First-principles data

[r2SCAN+rVV10] hydroxylated m-HfO2(-111) (2.3 terminal OH nm⁻², 2.3 bridging OH nm⁻²), reaction O-H* + GaMe3 → O-GaMe2* + CH4 (first ligand exchange), simulation cell of area 1.31 nm² (remark: other bonds change too): zero-point vibrational energy (ZPVE) correction to the barrier from the adsorbed state = -0.12 eV, vibrational zero-point contribution to the saddle-point energy relative to the reactants at infinite separation = -0.05 eV, ZPE correction to the reaction energy from separated reactants to separated products = -0.01 eV
[r2SCAN+rVV10] Ge(110) with a single hydrogen atom chemisorbed on each first-layer germanium atom, etch step (*Ge)(*GeH)2GeF + HF(g) + HF(g) → (*GeH)2GeF2 + *GeH + HF(g) (HF breaking the Ge-Ge back bond, with a second HF as the proton's relay), in-plane cell area of 1.36 nm² (remark: the relay never takes the proton): zero-point contribution to the activation barrier measured from the adsorbed reactant = -0.10 eV, transition-state ZPVE relative to that of the separated reactants = 0.04 eV
[r2SCAN+rVV10] α-cristobalite SiO2(101) with 4.9 single silanols per nm², reaction O-Ta(NMe2)4* + H2O2 → O-Ta(NMe2)3(OOH)* + HNMe2 (co-reactant's ligand exchange; following O-H* + Ta(NMe2)5 → O-Ta(NMe2)4* + HNMe2; the grafted Ta is bonded to one O of the surface), 1.63 nm² cell: zero-point vibrational energy (ZPVE) correction to the barrier from the adsorbed state = -0.09 eV, vibrational zero-point contribution to the saddle-point energy relative to the reactants at infinite separation = 0.00 eV, ZPE correction to E_ads (before reaction) = 0.09 eV, ZPE correction to the reaction energy from separated reactants to separated products = 0.02 eV
[r2SCAN+rVV10] bare Ni(100), etch step CH3F(g) → CH3 (on 2 Ni) + F (on 2 Ni) (CH3F breaking its C-F bond), 0.96 nm² cell: zero-point energy contribution to the activation energy from the adsorbed state = -0.13 eV, difference in zero-point vibrational energy between the transition state and the separated reactants = -0.10 eV, zero-point energy correction to the pre-reaction adsorption energy = 0.03 eV, ZPE correction to the reaction energy (separated reactants → product) = -0.09 eV
[r2SCAN+rVV10] hydroxylated α-Al2O3(0001), with 15.3 bridging OH per nm², reaction O-H* + (O)2GaEt* → (O)3Ga* + C2H6 (later ligand exchange; following O-H* + GaEt3 → O-GaEt2* + C2H6 and then O-H* + O-GaEt2* → (O)2GaEt* + C2H6; the grafted Ga is bonded to two O and one OH of the surface), 1.37 nm² cell: ΔZPE of the activation barrier = -0.13 eV, ΔZPE (reactants → separated products) = -0.04 eV
[r2SCAN+rVV10] β-Si3N4(0001) surface with 6.0 NH2/nm² and 6.0 NH/nm², reaction N-InMe(NH2)* + NH3 → N-In(NH2)2* + CH4 (co-reactant's ligand exchange; following N-H* + InMe3 → N-InMe2* + CH4 and then N-InMe2* + NH3 → N-InMe(NH2)* + CH4; the grafted In is bonded to one N and two NH2 of the surface), simulation cell of area 1.50 nm²: zero-point vibrational energy (ZPVE) correction to the barrier from the adsorbed state = -0.14 eV, vibrational zero-point contribution to the saddle-point energy relative to the reactants at infinite separation = -0.06 eV, ZPE correction to E_ads (before reaction) = 0.08 eV, ZPE correction to the reaction energy from separated reactants to separated products = 0.01 eV
[r2SCAN+rVV10] clean InP (111)A substrate with the (2×2) surface structure, reaction H2S(g) → SH* + H* (dissociative adsorption; SH goes to the In atom and H to the P atom) at two bonded surface atoms (bare In and bare P), surface supercell of 1.80 nm²: ZPE contribution to the surface reaction barrier Ea, referenced to the adsorbed reactant = -0.09 eV, change in the transition-state energy on including ZPE, versus separated reactants = -0.03 eV, ΔZPE_ads before reaction = 0.06 eV, ZPE correction to the reaction energy, separated reactants → product = 0.05 eV
[r2SCAN+rVV10] clean (110) surface of GaP, etch step CF4(g) → CF3 (near the surface, with no covalent bond to it) + F (on 1 Ga) (CF4 breaking its C-F bond), cell area 1.25 nm²: zero-point energy contribution to the activation energy from the adsorbed state = -0.09 eV, difference in zero-point vibrational energy between the transition state and the separated reactants = -0.08 eV, zero-point energy correction to the pre-reaction adsorption energy = 0.01 eV
[r2SCAN+rVV10] hydroxylated cubic bixbyite Y2O3(111) with 3.1 bridging OH groups per nm², reaction O-H* + Y(MeCp)3 → O-Y(MeCp)2* + MeCpH (first ligand exchange), surface supercell of 1.94 nm²: ZPE contribution to the surface reaction barrier Ea, referenced to the adsorbed reactant = -0.16 eV, change in the transition-state energy on including ZPE, versus separated reactants = -0.13 eV, ΔZPE_ads before reaction = 0.03 eV, ZPE correction to the reaction energy, separated reactants → separated products = -0.02 eV
[r2SCAN+rVV10] Si(111):OH (one OH bound to each first-layer Si), etch step (*Si)3Si(OH) + HF(g) → (*Si)2SiF(OH) + *SiH (HF breaking the Si-Si back bond), in-plane cell area of 1.15 nm²: zero-point contribution to the activation barrier measured from the adsorbed reactant = -0.15 eV, transition-state ZPVE relative to that of the separated reactants = -0.07 eV, ZPE correction to E_ads (before reaction) = 0.08 eV, zero-point energy correction to the reaction energy relative to the separated reactants = 0.05 eV
[r2SCAN+rVV10] TiN(111) terminated by a full NH layer at the next N lattice sites, reaction N-H* + TiBr4 → N-TiBr3* + HBr (first ligand exchange), surface supercell of 0.93 nm²: ZPE contribution to the surface reaction barrier Ea, referenced to the adsorbed reactant = -0.02 eV, change in the transition-state energy on including ZPE, versus separated reactants = -0.03 eV, ΔZPE_ads before reaction = -0.01 eV, ZPE correction to the reaction energy, separated reactants → separated products = -0.12 eV
[r2SCAN+rVV10] AlN(10-10) slab whose top Al atoms each carry one NH2 and whose top N atoms each carry one H, reaction N-AlMeCl* + NH2 → N-AlMe(NH2)* + Cl (ligand's substitution by a radical; following N-H* + AlMe2Cl → N-AlMeCl* + CH4; the grafted Al is bonded to one N and one NH2 of the surface), simulation cell of area 0.93 nm²: zero-point vibrational energy (ZPVE) correction to the barrier from the adsorbed state = 0.13 eV, vibrational zero-point contribution to the saddle-point energy relative to the reactants at infinite separation = 0.16 eV, ZPE correction to the reaction energy from separated reactants to separated products = 0.15 eV
[r2SCAN+rVV10] otherwise adsorbate-free InN(11-20) surface, reaction NH2* → NH* + H* (decomposition of an adsorbed fragment; the group's H moves to a surface N atom that is three or more bonds from its site, and its N atom bonds to a surface In atom that is two bonds from its site) at two bonded surface atoms (In-NH2 and N-H), surface supercell of 1.40 nm²: ZPE contribution to the activation energy = -0.13 eV, ZPE correction to the reaction energy = -0.02 eV